Sc₅Pd₄Pt₅ZnSn₄ [I4̄], Heᵢ by DFT (LDA) -> binding energy of one added He atom -0.73 eV, volume that one added He atom takes up 2.7 Å³, change of the cell's net moment with one He atom added 0.00 μB
lanthanum orthoarsenate [I4₁/amd], Heᵢ by DFT-r2SCAN (remark: in a cell of 12 atoms) -> binding energy of one added He atom -0.73 eV, volume that one added He atom takes up 2.5 Å³
Ni₂PtAl₃ [Cmmm], Heᵢ by DFT-r2SCAN (remark: in a cell of 18 atoms) -> binding energy of one added He atom -0.97 eV, volume that one added He atom takes up 2.0 Å³
PaPt₂In [Amm2], Heᵢ by DFT-r2SCAN -> binding energy of one added He atom -1.99 eV, volume that one added He atom takes up 6.4 Å³, change of the cell's net moment with one He atom added 0.00 μB